Computed values

Task: estimate the r2SCAN result for Au$_6$InSn (Cmmm).
Answer: electronic density of states near the Fermi level (within about 0.4 eV) 0.328 states/eV per atom and ΔE relative to the I4/mmm configuration 1.186 meV atom⁻¹

Q: What does BEEF-vdW give for Hf$_2$S$_2$SeTe (P2$_1$/m) (using the Pt$_2$S$_2$SeTe cell parameters)?
A: The calculated energy band gap is 0.00 eV.

Q: What does HISS give for PtCo$_3$Al$_4$ (Im-3m) (remark: doubtful)?
A: The polycrystalline longitudinal sound velocity is 6.020 km s⁻¹, the polycrystalline transverse sound velocity is 3.422 km s⁻¹ and the θ$_D$ from elastic constants is 485.2 K.

Q: What does PET-OMAD-S (machine-learned potential) give for Mg$_4$GaSn$_5$ (P4/mmm) (+3% [110] uniaxial strain)?
A: The average volume per atom is 23.0 Å3/atom.

Task: estimate the PBEsol result for PInO$_3$ (Pnma).
Answer: calculated smallest direct gap 1.963 eV

Q: What does LDA give for ZrTi$_2$SnSe$_8$ (P2) (remark: doubtful: it includes the strain energy of another functional's geometry)?
A: The formation energy from the elements is -0.93 eV atom⁻¹.

Task: estimate the DD-r2SCANH result for S$_8$O (Pca2$_1$).
Answer: calculated energy band gap 3.84 eV

Task: estimate the PBEsol0 result for ordered Mg$_{0.5}$Zn$_{0.5}$Se (I-42d).
Answer: average volume per atom 23.9 Å3/atom

Q: What does PBEsol give for RuCo3Ag (R3m)?
A: The average volume per atom is 12.4 Å3/atom.

Q: What does N12 give for CaMn$_2$Bi$_2$ (P-3m1) (remark: not the ground state; doubtful: it relaxed to a cell whose proportions differ from the given one's by over 8%)?
A: The calculated energy band gap is 0.00 eV.

Task: estimate the LDA result for TaPt6Sn (P4/mmm) (-4.5% biaxial strain in the (001) plane, other dimensions held).
Answer: calculated energy band gap 0.00 eV

Task: estimate the AM05 result for TaNbP2 (P3m1).
Answer: electronic density of states near the Fermi level (within about 0.2 eV) 0.534 states/eV per atom

Task: estimate the PBEsol result for ScRu$_2$GeSi (I4mm).
Answer: calculated energy band gap 0.00 eV

Task: estimate the PBEsol result for hexagonal CdS.
Answer: calculated energy band gap 1.09 eV
Experimentally, CdS (P63mc) has a band gap of 2.4 eV (295 K).

Q: What does MACE-MPA-0 (machine-learned potential) give for Bi2InO4F (C2/m) (-0.8% biaxial strain in the (001) plane)?
A: The E$_{strained}$ − E$_{unstrained}$ is 1.003 meV atom⁻¹ and the mean in-plane stress σ$_∥$ (positive = tensile) is -1.413 GPa.

Task: estimate the MACE-MPA-0 (machine-learned potential) result for anti-Ruddlesden-Popper Sr$_4$Sb$_2$O.
Answer: lowest optical phonon frequency at Γ (imaginary shown as negative) 63.96 cm-1

Q: What does LDA+U give for LuPd$_3$B (Pm-3m)?
A: The electronic density of states near the Fermi level (within about 0.2 eV) is 0.575 states/eV per atom.

Task: estimate the PBEsol result for Y$_2$Ni$_2$Sn (Immm).
Answer: electronic density of states near the Fermi level (within about 0.2 eV) 0.722 states/eV per atom

Task: estimate the r2SCAN+D3(BJ)-ATM result for Zr4N2O5 (I4cm).
Answer: formation energy from the elements -3.18 eV atom⁻¹

Task: estimate the GLLB-SC result for hexagonal LiO (+1.5% uniaxial deformation along [1-100], cell otherwise fixed) (remark: doubtful).
Answer: hole effective mass (harmonic mean over directions) 3.155 mₑ

Q: What does GFN1-xTB (tight binding) give for ordered InAs$_{0.875}$Sb$_{0.125}$ (I-42m) (remark: without LO-TO splitting)?
A: The maximum zone-center phonon frequency (no LO-TO splitting) is 234 cm-1.

Task: estimate the EAM (force field) result for Ti$_4$Cu$_3$ (I4/mmm).
Answer: average volume per atom 15.2 Å3/atom

Q: What does GLLB-SC give for Pb$_3$STe$_2$ (Immm) (+1.5% isotropic strain within the (010) plane) (remark: doubtful)?
A: The average electron effective mass is 0.18 mₑ.

Q: What does WC give for LaCr$_4$Se$_8$ (R-3m) (spin polarization neglected) (remark: doubtful: it includes the strain energy of another functional's geometry)?
A: The ΔE vs. ferromagnetic start is 815.1 meV per Cr atom.